formula	symmetry	method	remark	enthalpy of formation [eV/atom]
Fe2PtNi9	P4/mmm	DFT-r2SCAN	doubtful: it includes the strain energy of another functional's geometry	-0.1